Q: What does r2SCAN+D3(BJ)-ATM give for Mg$_{5}$S$_{4}$Te (I-4m2) (-2% biaxial strain in the (001) plane)?
A: The strain energy E$_{s}$ is 2.962 meV per atom and the half-trace of the in-plane stress tensor (compression negative) is -1.009 GPa.

Q: What does MACE-MPA-0 (machine-learned potential) give for PtNiGe2Si2 (R-3m) (+1.2% uniaxial strain along [0001])?
A: The strain energy E$_{s}$ is 0.680 meV per atom and the uniaxial stress (+ tensile, − compressive) is 1.153 GPa.

Task: estimate the BEEF-vdW result for GaAlN$_{2}$ (P3m1) (-2.4% biaxial strain in the (10-10) plane).
Answer: strain energy E$_{s}$ 16.11 meV per atom and half-trace of the in-plane stress tensor (compression negative) -9.708 GPa

Q: What does CHGNet 0.3.0 (machine-learned potential) give for La$_{4}$AlGa$_{3}$ (Cm) (-2% biaxial strain in the (001) plane) (remark: doubtful: it relaxed to a cell whose proportions differ from the given one's by over 8%)?
A: The strain energy E$_{s}$ is 2.928 meV per atom and the half-trace of the in-plane stress tensor (compression negative) is -0.820 GPa.

Task: estimate the PET-MAD-S 1.6 (machine-learned potential) result for Ca$_{4}$OS$_{3}$ (Pmn2$_{1}$) (+1.2% shear strain between [100] and [010]).
Answer: strain energy E$_{s}$ 0.051 meV per atom and σ$_{shear}$ 0.057 GPa

Q: What does optB88-vdW give for InSn (P4/mmm) (+2% uniaxial strain along [100]) (remark: doubtful: the k-mesh, or the interpolation on it, may be too coarse)?
A: The strain energy E$_{s}$ is 2.177 meV per atom and the uniaxial stress (+ tensile, − compressive) is 1.046 GPa.

Task: estimate the DFT-r2SCAN result for HgTl$_{2}$PbBr$_{4}$ (C2/m) (-2.25% biaxial strain in the (010) plane, other dimensions held).
Answer: strain energy E$_{s}$ 4.592 meV per atom and half-trace of the in-plane stress tensor (compression negative) -1.016 GPa

Q: What does DFT-PBEsol give for HgGaAlS$_{3}$Se (P1) (-3% biaxial strain in the (010) plane)?
A: The strain energy E$_{s}$ is 10.34 meV per atom and the half-trace of the in-plane stress tensor (compression negative) is -2.467 GPa.